DFT results

Q: What does LAK ΔSCF on r²SCAN geometries give for an O atom (neighbours Ga at 1.82 Å (which has 4 O), Ga at 1.86 Å (4 O), Zn at 2.02 Å (4 O); 2.41 Å from the defect) at an O vacancy (charge +2; the missing O was bonded to 3 Ga and 1 Zn; nearest metals Ga at 2.1 Å, Zn at 2.3 Å, Ga at 2.4 Å, Ga at 2.4 Å and Ga at 3.1 Å) in low-density amorphous InGaZnO4 (5.53 g/cm³) (remark: not checked against measurements; a learned potential made the glass; without the cell's charged background, about 0.2 eV higher per unit of positive charge)?
A: The oxygen 1s core-level binding energy minus its mean value in the film without defects is 0.95 eV.

Task: estimate the LAK ΔSCF on r²SCAN geometries result for an O atom (neighbours Ga at 1.83 Å (which has 4 O), Ga at 2.02 Å (4 O), Zn at 2.12 Å (4 O), In at 2.14 Å (5 O); 1.69 Å from the defect) at an O vacancy (charge +2; the missing O was bonded to 1 In, 1 Ga and 2 Zn; nearest metals Ga at 1.9 Å, In at 2.4 Å, Zn at 2.4 Å, Zn at 2.9 Å and Zn at 3.0 Å) in amorphous oxide with a metal composition of In:Ga:Zn = 3:1:2 (remark: not checked against measurements; a learned potential made the glass; includes a lasting rearrangement of the glass; without the cell's charged background, about 0.2 eV higher per unit of positive charge).
Answer: oxygen 1s core-level binding energy minus its mean value in the film without defects 0.84 eV

Task: estimate the PBEsol ΔSCF on r²SCAN+rVV10 geometries result for an O atom (bonded to H and O) of intact adsorbed H2O2 on clean NiSi(010) (Pnma setting, b the shortest axis) (coverage 0.89 per nm²) (remark: not checked against measurements; the thin slab distorts; the surface is metastable, as it has a lower form; at best metastable, as a reacted form is lower).
Answer: O 1s core-level shift (CLS) referenced to gas-phase H2O2 (O bonded to H and O) after addition of the adsorbate-free substrate's work function -4.54 eV

Task: estimate the RPBE ΔSCF on r²SCAN+rVV10 geometries result for an O atom (bonded to H and O; donating an H bond to O) of intact adsorbed H2O2 on Mo(110)-(2×1) with 0.5 ML of O in threefold hollow sites (coverage 0.89 per nm²) (remark: not checked against measurements; at best metastable, as a reacted form is lower).
Answer: O 1s core-level shift (CLS) referenced to gas-phase H2O2 (O bonded to H and O) after addition of the adsorbate-free substrate's work function -3.34 eV

Task: estimate the r²SCAN ΔSCF result for an O atom (neighbours Zn at 1.93 Å (which has 4 O), Zn at 1.98 Å (4 O), Zn at 2.05 Å (4 O), In at 2.22 Å (6 O); 2.14 Å from the defect) at an O vacancy (charge +2; the missing O was bonded to 3 In and 1 Zn; nearest metals Zn at 1.7 Å, In at 2.6 Å, In at 2.7 Å, In at 2.8 Å and Zn at 3.2 Å) in amorphous In-Zn oxide (In:Zn = 1:3) (remark: not checked against measurements; a learned potential made the glass; includes a lasting rearrangement of the glass; without the cell's charged background, about 0.2 eV higher per unit of positive charge).
Answer: oxygen 1s core-level binding energy minus its mean value in the film without defects 0.07 eV

Q: What does HSE06 ΔSCF give for an O atom (bonded to 2 Si at 1.64 to 1.66 Å with an angle of 134°; 2.7 Å from the defect's centre; 3.1 Å into the amorphous SiO2 from the interface) at an O vacancy (charge 0; 5.3 Å into the amorphous SiO2 from the interface) in a stack of SiO2 on (001) silicon (remark: atoms' shifts narrowly missed their lab check; one small model of the interface)?
A: The O 1s core-electron binding energy shift (ΔCEBE), zeroed at the interior average of the amorphous SiO2 film without the defect is -0.50 eV.

Task: estimate the HSE06 ΔSCF on r²SCAN geometries result for interstitial H in zircon-type HfSiO4 (charge -1, atom: O with 1 Si at 1.72 Å and 2 Hf at 2.12 to 2.25 Å, 3.3 Å from the defect) (remark: such values missed their lab check).
Answer: O 1s core-level binding energy shift from the defect-free crystal -0.96 eV

Task: estimate the PBEsol ΔSCF on r²SCAN+rVV10 geometries result for an O atom (bonded to Mo, and to Hf of the surface) of intact adsorbed MoO2Cl2 on bare (-111) surface of monoclinic HfO2 (coverage 0.76 per nm²) (remark: not checked against measurements).
Answer: O 1s XPS chemical shift referenced to the O atom bonded to Mo in the free MoO2Cl2 molecule -2.32 eV

Task: estimate the HSE06 ΔSCF on r²SCAN geometries result for an O atom (neighbours In at 2.12 Å (which has 6 O), In at 2.14 Å (6 O), In at 2.20 Å (5 O), In at 2.25 Å (6 O); 2.53 Å from the defect) at interstitial H (charge -1; as H on metal; nearest metals In at 1.9 Å, In at 1.9 Å, In at 2.5 Å, In at 2.8 Å and Zn at 3.3 Å) in amorphous oxide with a metal composition of In:Ga:Zn = 5:1:3 (remark: not checked against measurements; a learned potential made the glass; usually not the lowest form at this charge; without the cell's charged background, about 0.2 eV higher per unit of positive charge).
Answer: oxygen 1s core-level binding energy minus its mean value in the film without defects -0.73 eV

Task: estimate the LAK ΔSCF on r²SCAN geometries result for an O atom (neighbours Ga at 1.86 Å (which has 4 O), Ga at 1.90 Å (4 O), In at 2.14 Å (6 O)) in a-InGaO (In:Ga = 3:1) (defect-free, quenched sample 1) (remark: not checked against measurements; a learned potential made the glass).
Answer: oxygen 1s core-level binding energy minus its mean value in the film without defects 0.42 eV

Task: estimate the r²SCAN ΔSCF result for an O atom (neighbours In at 2.02 Å (which has 6 O), In at 2.04 Å (5 O), In at 2.18 Å (6 O); 3.59 Å from the defect) at interstitial H (charge -1; as H on metal; nearest metals In at 1.8 Å, In at 2.2 Å, In at 2.8 Å, In at 3.4 Å and In at 3.5 Å) in amorphous form of In2O3 (remark: not checked against measurements; a learned potential made the glass; usually not the lowest form at this charge; without the cell's charged background, about 0.2 eV higher per unit of positive charge).
Answer: oxygen 1s core-level binding energy minus its mean value in the film without defects -0.32 eV

Q: What does HSE06 ΔSCF on r²SCAN+rVV10 geometries give for an O atom (in C2H3O; bonded to C, and to Si of the surface) of reacted acetic acid (split into C2H3O (on N and Si) and OH (on Si)) on pristine β-Si3N4(0001) (coverage 0.67 per nm²) (remark: not checked against measurements; the surface is metastable, as it has a lower form; other products may be lower; less sure, as electrons probably drifted into a level that the hole pulls down)?
A: The O 1s XPS chemical shift referenced to the O atom bonded to C in the free AcOH molecule is 0.77 eV.